DFT results

Within DFT-LDA, ordered K₀.₅Rb₀.₅IBr₀.₅Cl₀.₅ in No. 1 (remark: doubtful) is found to have a harmonic mean of the directional hole effective masses of 2.008 m_0.
Within r2SCAN meta-GGA, SrO₄ in No. 10 is found to have an electronic density of states near the Fermi level (within about 0.2 eV) of 1.276 states/eV per atom.
B₆As₃PSb₂ in No. 1 was studied in r2SCAN meta-GGA, where its E_form equals 0.02 eV per atom.
LaO₂ in No. 38 was studied in PET-OMat-S (machine-learned potential), where its V/N equals 15.7 Å³/atom.
Within MS2, GaCuLaMg in No. 216 is found to have an E_form of -0.32 eV per atom.
Within DFT (PBEsol), Mg₂Si in No. 225 (pressurized to 1.5 GPa) is found to have a lowest q = 0 optical phonon frequency ν_opt (minus sign if imaginary) of 269.8 cm-1.
BaSrHf3S8 in Cm was studied in r2SCAN meta-GGA (remark: without LO-TO splitting), where its top zone-centre optical mode equals 358 cm-1.
Ga6SbAs5 in Cm was studied in HSE06 hybrid DFT, where its E_form equals -0.27 eV per atom.